Calculated properties

(001)-oriented Cu6Ni surface (C2/m), thickness t = 7.6 Å; WC (remark: doubtful: it includes the strain energy of another functional's geometry); surface formation energy: 1.9 J/m2
(10-10)-oriented WC surface (P6_3/mmc), thickness t = 7.6 Å; DFT (PBEsol) (remark: doubtful: it includes the strain energy of another functional's geometry); surface formation energy: 2.9 J/m2 [experiment: WC (P-6m2): mean surface energy = 2.8 J/m²]
(0001)-oriented Co2Fe surface (P-3m1), thickness t = 18.5 Å; DFT (PBEsol) (remark: doubtful: it includes the strain energy of another functional's geometry); surface formation energy: 2.6 J/m2
(110)-oriented AlCoRuTa surface (P4mm), thickness t = 8.8 Å; DFT (PBE); surface formation energy: 1.9 J/m2